DFT results

Task: estimate the r²SCAN+rVV10 result for the 151Eu Mössbauer spectrum of EuGa2Se4 (Cccm).
Answer: Eu Mössbauer isomer shift with respect to EuF3 -13.4 mm/s, Eu Mössbauer quadrupole coupling constant e²qQ 6.57 mm/s, V_zz at the Eu nucleus 5.23 ×10²¹ V/m² and Eu quadrupolar asymmetry parameter η_Q 0.60

Q: What does r2SCAN meta-GGA give for Ta2Fe (P-3m1) (remark: With all its spins parallel, the crystal lies 11 meV per spin above this order in r2SCAN, which is far more than in the model. So its spins don't follow the model, and none of these values can be relied on)?
A: The Weiss temperature is 524 K.

Task: estimate the r2SCAN meta-GGA result for CaLa2F8 (C2/m).
Answer: linear pressure coefficient of E_g 42.2 meV/GPa, calculated band gap volume deformation potential -3.39 eV, calculated derivative of the smallest direct gap with respect to ln V -2.83 eV and bulk modulus 80.3 GPa

Q: What does r²SCAN+rVV10 give for C5H13KN2O9P2 (P-1)?
A: The ΔE_hull is 177 meV per atom, the atomisation energy per atom is 4.48 eV per atom and the mass density is 1.92 g/cm^3.

Q: What does r²SCAN+U give for Cs2Fe(CO3)2 (C2/m)?
A: The average volume per atom is 15.5 Å^3/atom.

Task: estimate the r²SCAN+SOC result for C10H18O4Pb (P-1).
Answer: spin-orbit-induced spin splitting in the valence band 0.00 meV, k-linear spin-splitting coefficient of the valence band 0.00 eV Å, spin-orbit-induced spin splitting in the conduction band 0.00 meV and conduction-band spin-splitting coefficient α 0.00 eV Å

Q: What does r2SCAN meta-GGA give for TlZrS2F (P21/m)?
A: The mean net atomic charge of Tl from Bader analysis is 0.76 e, the mean net atomic charge of Zr from Bader analysis is 2.34 e, the mean net atomic charge of S from Bader analysis is -1.17 e and the mean net atomic charge of F from Bader analysis is -0.76 e.

Task: estimate the r2SCAN meta-GGA result for Sc2HfCu (P4/mmm).
Answer: average atomic basin volume of scandium from Bader analysis 12.9 Å³, average atomic basin volume of hafnium from Bader analysis 31.2 Å³ and average atomic basin volume of copper from Bader analysis 23.3 Å³

Q: What does r2SCAN meta-GGA give for InAl2B28 (P1)?
A: The calculated electronic band gap is 0.00 eV.

Task: estimate the r²SCAN+U result for farringtonite-type MgCo2(PO4)2.
Answer: C46 1.1 GPa

Q: What does r²SCAN+rVV10 give for ordered BiIn2.25Ga0.75S6 (Pm)?
A: The conduction-band mass along the layers is 0.40 m_0, the n-type DOS effective mass is 0.72 m_0, the effective density of states for electrons at T = 300 K is 1.5e+19 cm⁻³, the CB1–CB2 separation is 0.03 eV, the m_h is 2.3 m_0 and the effective hole mass in the layer plane is 2.4 m_0.

Task: estimate the r2SCAN meta-GGA result for Au4InSnBi2 (Imma).
Answer: imaginary dielectric function ε_2 (interband only) at 0.5 eV 135, imaginary dielectric function ε_2 (interband only) at 0.75 eV 61, imaginary dielectric function ε_2 (interband only) at 1 eV 38, imaginary dielectric function ε_2 (interband only) at 1.25 eV 30, imaginary dielectric function ε_2 (interband only) at 1.5 eV 29 and imaginary dielectric function ε_2 (interband only) at 2 eV 19

Q: What does r²SCAN+rVV10 give for BiInSnBr6 (P-31c)?
A: The electron effective mass m* is 0.56 m_0.

Task: estimate the r2SCAN meta-GGA result for Y2NbRu5B2 (P4/mbm).
Answer: volume-specific absorption cross-section σ_abs/V of a small sphere in H₂O (400–700 nm) 8.9 μm²/μm³ and volume-specific absorption cross-section σ_abs/V of a small sphere in H₂O (700–1350 nm) 6.2 μm²/μm³

Q: What does HSE06 hybrid DFT give for TlPb2LaSe4 (P2/m)?
A: The calculated electronic band gap is 1.16 eV.

Task: estimate the r2SCAN meta-GGA result for Cs3PbCd2F9 (P-3m1).
Answer: average volume per atom 19.3 Å^3/atom